Calculated properties

[RPBE//r2SCAN+rVV10] (2×1) Si(100) with H on every dimer atom, one each, after 6.8 nm⁻² of the H is displaced by Cl, reaction H(surface) + 1/2 Cl2(g) → Cl(surface) + 1/2 H2(g), 1.18 nm² cell (remark: r2SCAN+rVV10 missed its lab check on metals): average reaction energy from zero to this coverage = -1.48 eV
[r2SCAN+rVV10] Cu(110) surface carrying 8.4 adsorbed oxygen atoms per nm², with no termination before adsorption, reaction 1/2 O2(g) → O(surface), 0.72 nm² cell (remark: this method missed its lab check; a rebuilt layer, which a real surface needn't reach): average reaction energy from zero to this coverage = -2.08 eV, incremental reaction energy, averaged from 5.6 per nm² up to this coverage = -1.86 eV
[RPBE//r2SCAN+rVV10] Pt(111) surface carrying 1.2 adsorbed oxygen atoms per nm², with no termination before adsorption, reaction H2O(g) → O(surface) + H2(g), 0.80 nm² cell (remark: r2SCAN+rVV10 missed its lab check; r2SCAN+rVV10's magnetism here may be an artefact): average reaction energy from zero to this coverage = 1.55 eV
[rev-vdW-DF2//r2SCAN+rVV10] Br-substituted anatase TiO₂(101), with 5.2 O/nm² of the initially bare surface replaced by 2 Br per O, reaction O(surface) + Br2(g) → 2 Br(surface) + 1/2 O2(g), 1.16 nm² cell (remark: not checked against measurements; a rebuilt layer, which a real surface needn't reach): average reaction energy from zero to this coverage = 1.03 eV